DFT results

Formula & Space group & System & Method & Remark & Conduction-band effective mass [mₑ] \\
\hline
O3-NaCoO$_2$ & #166 & uniaxially strained by +2% along [1-100] & WC & - & 1.12 \\
monoclinic cadmium tin oxide CdSnO$_3$ & #12 & (010) plane strained biaxially by +1% & DFT-PBEsol & - & 0.12 \\
rhombohedral barium strontium fluoride BaSr$_3$F$_8$ & #166 & (0001) plane strained biaxially by +0.5% & WC & - & 0.49 \\
rhombohedral Bi$_2$Sb$_2$S$_3$Te$_3$ & #160 & (001) plane strained biaxially by +1% & PBE+D3(BJ) & - & 0.25 \\
orthorhombic Ga$_2$B$_2$N$_3$P & #25 & pressurized to 2 GPa & rev-vdW-DF2 & - & 0.39 \\
arsenopyrite (FeAsS) & - & - & DFT-PBE & - & 2.67 \\
monoclinic Zr$_3$SiO$_8$ & #10 & cell parameters taken from Sn$_3$SiO$_8$ & optB86b-vdW & - & 0.72 \\
ZnV2O6 & C2 & +1.6% biaxial strain in the (001) plane & DFT-PBE & doubtful: this method may have relaxed the cell to another structure than the given one & 4.48 \\
orthorhombic zirconium titanium oxide ZrTi$_3$O$_8$ & #65 & (010) plane strained biaxially by -1.6% & vdW-DF & doubtful & 1.02 \\
monoclinic indium gallium aluminum arsenide InGa$_4$AlAs$_6$ & #8 & - & DFT-PBEsol & - & 0.03 \\
hexagonal SbB$_2$N$_3$ & #193 & - & rev-vdW-DF2 & - & 0.28 \\
tetragonal SrAgSBr & #129 & - & BLYP & - & 0.34 \\
tetragonal SnGeC$_{14}$ & #111 & - & r2SCAN+rVV10+SOC & doubtful & 0.43 \\
LaScNb2O8 & I-4 & - & mBJ & - & 6.09 \\
CaMgPt3O8 & R3m & - & DFT-PBE & - & 1.17 \\
Y$_2$CdS$_4$ thiospinel & - & (001)-plane biaxial strain: +3%, cell clamped out of plane & GLLB-SC & - & 0.26 \\
Pb2ScNbO6 & Amm2 & - & DFT-PBEsol & doubtful & 0.98 \\
tetragonal Sr$_2$ZnTeO$_6$ & #87 & - & PBE+U+D3(BJ) & - & 0.35 \\
tetragonal Zn$_4$GeSi$_3$N$_8$ & #81 & (110)-plane biaxial strain: +1.6%, cell clamped out of plane & DFT (r2SCAN) & - & 0.28 \\
Cd3ZnTe2Se2 & Cmm2 & -0.75% uniaxial strain along [010] & revPBE+D3 & - & 0.08 \\
orthorhombic lead lanthanum niobium oxide Pb$_2$LaNbO$_6$ & #25 & uniaxially strained by -1% along [001] & DFT-PBE & - & 0.41 \\
rhombohedral Ca$_3$AsPO$_8$ & #160 & uniaxially strained by +2% along [11-20] & DFT-PBE & - & 0.51 \\
cubic Zn$_4$Te$_3$S & #215 & - & rSCAN & - & 0.26 \\
orthorhombic GeZr$_2$TiO$_8$ & #25 & cell parameters taken from HfZr$_2$TiO$_8$ & DFT-PBE & - & 0.53 \\
InBiSb$_4$Se$_6$Te$_3$ & - & two-dimensional structure, both in-plane lattice constants changed by +2.4% & DFT-PBEsol & - & 0.24 \\
trigonal Sn$_5$S$_3$Se$_7$ & #156 & - & DFT (LDA) & - & 0.35 \\
monoclinic Ge$_4$N$_4$OS & #8 & - & DFT (r2SCAN) & - & 0.29 \\
orthorhombic RbOH & #63 & - & DFT-PBE & - & 0.48 \\
InAlAsP & R3m & - & DFT-PBEsol & - & 0.08 \\
Pb2P2O7 & P21/c & +4.5% biaxial strain in the (001) plane & DFT-PBEsol & doubtful & 1.02 \\
rhombohedral strontium magnesium platinum oxide Sr$_3$MgPtO$_6$ & #167 & uniaxially strained by -2.4% along [1-100] & DFT-PBE & doubtful & 4.83 \\
orthorhombic yttrium lead tantalum oxide YPb$_2$TaO$_6$ & #25 & - & DFT (r2SCAN) & - & 0.40 \\